Computed values

- Sn3S2I2 (space group #12): r²SCAN (remark: doubtful) electron effective mass 0.36 mₑ
- SnSrCs2Cl6 (space group #225): PBEsol electron effective mass 0.54 mₑ
- Cs2ThPbSeS3 (space group Pm): r²SCAN electron effective mass 0.68 mₑ
- Ti2Sr3GeO9 (space group #164): r²SCAN electron effective mass 1.01 mₑ
- Rb2CsBr3 (space group #164): N12 electron effective mass 0.39 mₑ
- Cs2Ca2AsSb (space group P4mm): vdW-DF electron effective mass 0.21 mₑ
- Hg2Cd2Mg2TeS5 (space group #5): r²SCAN electron effective mass 0.15 mₑ
- KRb3Tl2I6 (space group C2): LDA (remark: doubtful) electron effective mass 0.37 mₑ
- SnTlCl3 (space group #148): MVS electron effective mass 1.12 mₑ
- Ca2PtO4 (space group Cmmm): PBEsol electron effective mass 1.23 mₑ
- SnRhZrLi (space group #216): LDA electron effective mass 3.13 mₑ
- SrH4O2BrCl (space group #8): LDA electron effective mass 0.40 mₑ
- In2SnTe5 (space group P1): r²SCAN electron effective mass 0.58 mₑ
- Zn2Ca2AsS2Cl (space group #44): OFR2 electron effective mass 0.23 mₑ
- ordered Sn0.5Ge0.5S0.25Te0.5Se0.25 (space group #6): rVV10 electron effective mass 0.24 mₑ
- Ba2AuO2F (space group R-3m): PBEsol+D3 electron effective mass 0.76 mₑ